According to r²SCAN, Pt1 Ru1 Sc2 (Fm-3m, #225) has a bulk modulus of 159 GPa.
According to r²SCAN, La1 O3 Os1 (Pnma, #62) (remark: the magnetic order is undecided) has a net magnetic moment of 0.2 μB per atom.
At the r²SCAN level, In6 Ni4 Pt6 Sb3 Te1 Zr10 (P1, #1) shows a formation energy of -0.9 eV per atom.
At the r²SCAN level, the (010) surface of CuGaAlO2(PO4) (Cc) shows an ionization potential of 5.6 eV.